Computed values

Crystal  Case  Method  Remark  Result
SF4 adsorbed on amorphous Al2O3 with 7.2 OH per nm²  coverage 0.90 per nm², intact  HSE06-D3//r²SCAN+rVV10  not checked against measurements; partly dissociated, with a bond stretched by over 18%; one small patch, and a learned potential made the glass; the surface is metastable, as it has a lower form; at best metastable, as a reacted form is lower in r2SCAN+rVV10  E_slab+ads − E_slab − E_ads,free -0.68 eV
MeSH adsorbed on hydroxylated monoclinic ZrO2(-111), with 4.5 bridging OH per nm²  non-dissociative adsorption, θ = 0.75 nm⁻²  HSE06-D3//r²SCAN+rVV10  not checked against measurements; at best metastable, as a reacted form is lower in r2SCAN+rVV10  E_slab+ads − E_slab − E_ads,free -0.97 eV
SiMe4 adsorbed on Si0.5Ge0.5(100)-(2×1), with one H on each dimer atom  coverage 0.82 per nm², intact  r²SCAN+rVV10  not checked against measurements; one random arrangement of the alloy  E_slab+ads − E_slab − E_ads,free -0.30 eV
HNEtMe adsorbed on amorphous SiO2 with 4.1 OH per nm²  non-dissociative adsorption, θ = 0.69 nm⁻²  RPBE-D3//r²SCAN+rVV10  the same calculation in r2SCAN+rVV10 missed its lab check; one small patch, and a learned potential made the glass; the surface is metastable, as it has a lower form; at best metastable, as a reacted form is lower in r2SCAN+rVV10  E_slab+ads − E_slab − E_ads,free -1.01 eV
MoO2Cl2 on the clean rutile TiO2(110) surface  non-dissociative adsorption, θ = 0.87 nm⁻²  RPBE-D3//r²SCAN+rVV10  not checked against measurements; depends on the slab's thickness; at best metastable, as a reacted form is lower in r2SCAN+rVV10  E_slab+ads − E_slab − E_ads,free -1.32 eV
adsorbed CH3CCH on Si-terminated tetragonal MoSi2(112)  -  rev-vdW-DF2  this method missed its lab check  chemisorption or physisorption energy (negative if bound) -2.16 eV; energy of formation from CH4(g) and H2(g) 2.67 eV
SiH2(NHtBu)2 adsorbed on Si(111), with one CH3 on each top Si atom  non-dissociative adsorption, θ = 0.65 nm⁻²  rev-vdW-DF2//r²SCAN+rVV10  not checked against measurements  E_slab+ads − E_slab − E_ads,free -0.47 eV
TaCp(CO)4 adsorbed on Al-terminated Al3Ta(110) precovered with 17.2 Al per nm²  1.86 nm² cell  RPBE//rev-vdW-DF2  the same calculation in rev-vdW-DF2 missed its lab check on clean surfaces  chemisorption or physisorption energy (negative if bound) 1.33 eV; coverage-induced change in adsorption energy from the clean surface (positive if weaker) 0.21 eV